DFT results

amorphous indium gallium zinc oxide with an atomic ratio of In:Ga:Zn = 1:4:1, Ga atom (bonded to 4 O; 3.41 Å from the defect) at an O vacancy (charge 0; the missing O was bonded to 1 In and 2 Ga; nearest metals In at 1.2 Å, Ga at 1.6 Å, Ga at 3.2 Å, Ga at 3.3 Å and Ga at 3.4 Å)
functional: r2SCAN
remark: such values missed their lab check; a learned potential made the glass; includes a lasting rearrangement of the glass
⁷¹Ga quadrupolar coupling constant C_Q: -16.6 MHz
electric field gradient asymmetry parameter: 0.18

amorphous ternary oxide containing gallium and zinc in a mole ratio of 5 to 1, Ga atom (bonded to 4 O; 3.96 Å from the defect) at interstitial H (charge +1; as a hydroxyl; nearest metals Ga at 2.3 Å, Zn at 2.3 Å, Ga at 2.6 Å, Ga at 2.7 Å and Ga at 2.8 Å)
functional: LAK on r2SCAN geometries
remark: such values missed their lab check; a learned potential made the glass; includes a lasting rearrangement of the glass
⁷¹Ga quadrupolar coupling constant C_Q: 22.3 MHz

amorphous indium gallium zinc oxide with an atomic ratio of In:Ga:Zn = 2:3:1, Ga atom (bonded to 5 O at 1.83 to 2.06 Å), quenched structure 6, no defects
functional: LAK on r2SCAN geometries
remark: such values missed their lab check; a learned potential made the glass
⁷¹Ga quadrupolar coupling constant C_Q: -7.1 MHz

amorphous indium gallium zinc oxide with an atomic ratio of In:Ga:Zn = 2:1:1, Ga atom (bonded to 4 O; 3.85 Å from the defect) at an O vacancy holding one H (charge +1; as H on metal; the missing O was bonded to 3 In; nearest metals In at 1.9 Å, In at 2.1 Å, In at 2.3 Å, In at 3.1 Å and Ga at 3.3 Å)
functional: LAK on r2SCAN geometries
remark: such values missed their lab check; a learned potential made the glass
⁷¹Ga quadrupolar coupling constant C_Q: 11.8 MHz

a-InGaZnO₄ (cooling rate 3 K/ps), Ga atom (bonded to 5 O at 1.88 to 2.04 Å), quenched structure 6, no defects
functional: LAK on r2SCAN geometries
remark: such values missed their lab check; a learned potential made the glass; the sign means little, as η is near 1
⁷¹Ga quadrupolar coupling constant C_Q: 13.2 MHz

amorphous indium gallium zinc oxide with an atomic ratio of In:Ga:Zn = 2:1:3, Ga atom (bonded to 5 O; 2.44 Å from the defect) at an O vacancy (charge +2; the missing O was bonded to 2 Ga and 2 Zn; nearest metals Ga at 1.9 Å, Zn at 2.4 Å, Ga at 2.4 Å, Zn at 2.5 Å and Zn at 3.6 Å)
functional: r2SCAN
remark: such values missed their lab check; a learned potential made the glass; includes a lasting rearrangement of the glass
⁷¹Ga quadrupolar coupling constant C_Q: -19.9 MHz
electric field gradient asymmetry parameter: 0.70

amorphous indium gallium zinc oxide with an atomic ratio of In:Ga:Zn = 3:1:1, Ga atom (bonded to 4 O at 1.81 to 1.89 Å), quenched structure 5, no defects
functional: LAK on r2SCAN geometries
remark: such values missed their lab check; a learned potential made the glass; the sign means little, as η is near 1
⁷¹Ga quadrupolar coupling constant C_Q: 14.0 MHz

Ga₂O₃ in the amorphous phase, Ga atom (bonded to 6 O at 1.91 to 2.30 Å), quenched structure 7, no defects
functional: LAK on r2SCAN geometries
remark: such values missed their lab check; a learned potential made the glass; the sign means little, as η is near 1
⁷¹Ga quadrupolar coupling constant C_Q: 11.7 MHz

amorphous ternary oxide containing indium and gallium in a mole ratio of 1 to 2, Ga atom (bonded to 4 O; 3.37 Å from the defect) at interstitial H (charge -1; as H on metal; nearest metals Ga at 1.5 Å, Ga at 2.8 Å, Ga at 3.0 Å, Ga at 3.3 Å and In at 3.4 Å)
functional: LAK on r2SCAN geometries
remark: such values missed their lab check; a learned potential made the glass; usually not the lowest form at this charge; the sign means little, as η is near 1
⁷¹Ga quadrupolar coupling constant C_Q: 15.8 MHz

amorphous ternary oxide containing gallium and zinc in a mole ratio of 1 to 2, Ga atom (bonded to 4 O; 3.12 Å from the defect) at an O vacancy (charge +2; the missing O was bonded to 1 Ga and 3 Zn; nearest metals Zn at 2.1 Å, Zn at 2.3 Å, Zn at 2.5 Å, Ga at 3.1 Å and Zn at 3.3 Å)
functional: HSE06 on r2SCAN geometries
remark: such values missed their lab check; a learned potential made the glass; includes a lasting rearrangement of the glass
⁷¹Ga quadrupolar coupling constant C_Q: 37.7 MHz

amorphous ternary oxide containing gallium and zinc in a mole ratio of 1 to 1, Ga atom (bonded to 4 O; 3.65 Å from the defect) at an O vacancy holding two H (charge 0; as two H on metals; the missing O was bonded to 2 Ga and 1 Zn; nearest metals Ga at 1.7 Å, Ga at 2.9 Å, Ga at 3.1 Å, Zn at 3.6 Å and Ga at 3.7 Å)
functional: r2SCAN
remark: such values missed their lab check; a learned potential made the glass; includes a lasting rearrangement of the glass
⁷¹Ga quadrupolar coupling constant C_Q: -14.4 MHz
electric field gradient asymmetry parameter: 0.40

amorphous ternary oxide containing indium and gallium in a mole ratio of 1 to 5, Ga atom (bonded to 4 O; 3.65 Å from the defect) at an O vacancy holding two H (charge +2; as one H on metal and a hydroxyl; the missing O was bonded to 3 Ga; nearest metals Ga at 1.9 Å, Ga at 2.2 Å, Ga at 2.3 Å, In at 3.5 Å and Ga at 3.7 Å)
functional: HSE06 on r2SCAN geometries
remark: such values missed their lab check; a learned potential made the glass
⁷¹Ga quadrupolar coupling constant C_Q: 25.5 MHz

amorphous ternary oxide containing indium and gallium in a mole ratio of 1 to 1, Ga atom (bonded to 5 O; 3.75 Å from the defect) at interstitial H (charge +1; as a hydroxyl; nearest metals In at 2.5 Å, Ga at 2.5 Å, Ga at 2.7 Å, Ga at 3.1 Å and Ga at 3.1 Å)
functional: HSE06 on r2SCAN geometries
remark: such values missed their lab check; a learned potential made the glass; includes a lasting rearrangement of the glass
⁷¹Ga quadrupolar coupling constant C_Q: 22.0 MHz

amorphous ternary oxide containing indium and gallium in a mole ratio of 3 to 1, Ga atom (bonded to 4 O; 3.43 Å from the defect) at an O vacancy (charge +2; the missing O was bonded to 2 In and 1 Ga; nearest metals Ga at 2.0 Å, In at 2.5 Å, In at 3.0 Å, In at 3.2 Å and Ga at 3.4 Å)
functional: r2SCAN
remark: such values missed their lab check; a learned potential made the glass; includes a lasting rearrangement of the glass
⁷¹Ga quadrupolar coupling constant C_Q: 19.7 MHz
electric field gradient asymmetry parameter: 0.22

amorphous In-Ga-Zn oxide (In:Ga:Zn = 1:3:6), Ga atom (bonded to 4 O; 3.68 Å from the defect) at an O vacancy holding one H (charge +1; as H on metal; the missing O was bonded to 1 Ga and 2 Zn; nearest metals Zn at 1.8 Å, Ga at 1.8 Å, Ga at 2.8 Å, Zn at 2.9 Å and Zn at 3.4 Å)
functional: HSE06 on r2SCAN geometries
remark: such values missed their lab check; a learned potential made the glass
⁷¹Ga quadrupolar coupling constant C_Q: 17.4 MHz

amorphous indium gallium zinc oxide with an atomic ratio of In:Ga:Zn = 1:2:1, Ga atom (bonded to 4 O at 1.79 to 1.90 Å), quenched structure 8, no defects
functional: r2SCAN with semicore states
remark: such values missed their lab check; a learned potential made the glass
⁷¹Ga quadrupolar coupling constant C_Q: 12.0 MHz

amorphous ternary oxide containing gallium and zinc in a mole ratio of 1 to 5, Ga atom (bonded to 4 O at 1.80 to 1.93 Å), quenched structure 7, no defects
functional: LAK on r2SCAN geometries
remark: such values missed their lab check; a learned potential made the glass
⁷¹Ga quadrupolar coupling constant C_Q: 34.4 MHz

amorphous ternary oxide containing indium and gallium in a mole ratio of 2 to 1, Ga atom (bonded to 6 O; to 5 O without the defect; 2.60 Å from the defect) at an O vacancy (charge +2; the missing O was bonded to 2 In and 2 Ga; nearest metals In at 1.8 Å, Ga at 2.1 Å, In at 2.2 Å, Ga at 2.6 Å and Ga at 3.4 Å)
functional: r2SCAN
remark: such values missed their lab check; a learned potential made the glass; includes a lasting rearrangement of the glass
⁷¹Ga quadrupolar coupling constant C_Q: -18.2 MHz
electric field gradient asymmetry parameter: 0.84

amorphous Ga-Zn oxide (Ga:Zn = 2:1), Ga atom (bonded to 4 O; 3.87 Å from the defect) at interstitial H (charge +1; as a hydroxyl; nearest metals Ga at 2.4 Å, Zn at 2.5 Å, Zn at 2.6 Å, Ga at 2.8 Å and Ga at 3.1 Å)
functional: r2SCAN
remark: such values missed their lab check; a learned potential made the glass
⁷¹Ga quadrupolar coupling constant C_Q: 23.4 MHz
electric field gradient asymmetry parameter: 0.87

amorphous In-Ga-Zn oxide (In:Ga:Zn = 1:3:2), Ga atom (bonded to 4 O; to 5 O without the defect; 3.25 Å from the defect) at an O vacancy holding one H (charge +1; as H on metal; the missing O was bonded to 2 In, 1 Ga and 1 Zn; nearest metals In at 2.0 Å, Zn at 2.1 Å, In at 2.4 Å, Ga at 3.0 Å and Ga at 3.3 Å)
functional: LAK on r2SCAN geometries
remark: such values missed their lab check; a learned potential made the glass
⁷¹Ga quadrupolar coupling constant C_Q: 11.7 MHz

amorphous In-Ga-Zn oxide (In:Ga:Zn = 3:2:1), Ga atom (bonded to 5 O; 3.60 Å from the defect) at an O vacancy (charge 0; the missing O was bonded to 1 In, 1 Ga and 1 Zn; nearest metals Zn at 2.1 Å, In at 2.3 Å, Ga at 2.5 Å, Ga at 2.6 Å and Zn at 3.2 Å)
functional: HSE06 on r2SCAN geometries
remark: such values missed their lab check; a learned potential made the glass
⁷¹Ga quadrupolar coupling constant C_Q: -4.8 MHz

amorphous indium gallium zinc oxide with an atomic ratio of In:Ga:Zn = 1:1:4, Ga atom (bonded to 4 O; 3.17 Å from the defect) at an O vacancy (charge +2; the missing O was bonded to 1 In, 1 Ga and 2 Zn; nearest metals Zn at 2.6 Å, In at 2.6 Å, Ga at 2.7 Å, Zn at 2.8 Å and Ga at 3.2 Å)
functional: r2SCAN
remark: such values missed their lab check; a learned potential made the glass
⁷¹Ga quadrupolar coupling constant C_Q: 17.2 MHz
electric field gradient asymmetry parameter: 0.38

amorphous indium gallium zinc oxide with an atomic ratio of In:Ga:Zn = 4:1:1, Ga atom (with a share of the trapped electrons; neighbours O at 1.88, 1.89 and 1.90 Å; nearest metal In at 2.73 Å; 1.61 Å from the defect) at an O vacancy (charge 0; the missing O was bonded to 2 In and 1 Ga; nearest metals Ga at 1.6 Å, In at 1.8 Å, In at 2.5 Å, In at 3.3 Å and In at 3.5 Å)
functional: r2SCAN
remark: such values missed their lab check; a learned potential made the glass
⁷¹Ga quadrupolar coupling constant C_Q: 9.7 MHz
electric field gradient asymmetry parameter: 0.47